Calculated properties

At the r2SCAN meta-GGA level, Se3Te (P4/mmm, tetragonal) shows a lattice constant a of 5.786 Å, a c lattice constant of 2.971 Å, a ρ of 6.087 g/cc, an avg. NN distance r_NN of 2.893 Å, a shortest Se nearest-neighbour distance of 2.893 Å and a longest Se bond length in the first coordination shell of 2.971 Å.

According to GGA-PBE, ordered MoS1.5Se0.5 (P3m1, trigonal) (uniaxially strained by +3.6% along [11-20]) has a calculated smallest valence-to-conduction band gap at the same k-point of 1.133 eV.

At the r2SCAN meta-GGA level, Te4V3 (P63/m, hexagonal) shows a ρ of 6.697 g/cc, an avg. NN distance r_NN of 2.663 Å, a lattice constant a of 10.33 Å, a c lattice constant of 3.562 Å and an average nearest-neighbor distance at the 8-coordinate V site of 2.772 Å.

At the HSE06@PBE level, a sheet of InI shows an EA of 2.56 eV.

According to GGA-PBEsol, Cd2F6Zn (Immm, orthorhombic) (at 12 GPa) (remark: doubtful) has a directionally averaged hole effective mass (harmonic mean) of 3.456 mₑ.

According to GGA-PBE, Al3AsBi2Ga3Sb3 (Cm, monoclinic) (at 1.5 GPa) has a cell volume per atom of 29.0 A^3/atom.

At the SevenNet-l3i5 (machine-learned potential) level, ordered Mg0.5Zn0.5O (P3m1, trigonal) shows a cell volume per atom of 12.3 A^3/atom.

According to DFT-LDA, AsBaClSr (P4/mmm, tetragonal) has a calculated bandgap energy of 0.00 eV.

According to r2SCAN meta-GGA, NbO4P (Cmmm, orthorhombic) (remark: doubtful) has a N(E) within ~0.2 eV of E_F of 0.051 states/eV per atom.

At the PW91 level, HfPdSi4 (Amm2, orthorhombic) (at 4 GPa) shows a cell volume per atom of 15.3 A^3/atom.

At the GGA-PBEsol level, PbSn (R-3m, rhombohedral) (-3% isotropic strain within the (10-10) plane) (remark: doubtful) shows an energy relative to the unstrained structure of 1.260 meV per atom.

At the PET-MAD-S 1.6 (machine-learned potential) level, AuBa2GaH8 (P4mm, tetragonal) (remark: doubtful: it includes the strain energy of another functional's geometry) shows an E_f of -0.17 eV atom⁻¹.

According to GGA-PBEsol, MoCo2 (Fd-3m) (on the lattice of NbCo2) has a calculated bandgap energy of 0.00 eV.

According to GGA-PBEsol, a free-standing 2D crystal of Cr3Se4 has a workfunction of 5.12 eV.

According to revTPSS, B27-BTi has a calculated bandgap energy of 0.00 eV. As measured, it has a band gap of 0 eV (a metal, no gap).

According to rev-vdW-DF2, GeOTe3 (Cm, monoclinic) has a cell volume per atom of 27.1 A^3/atom.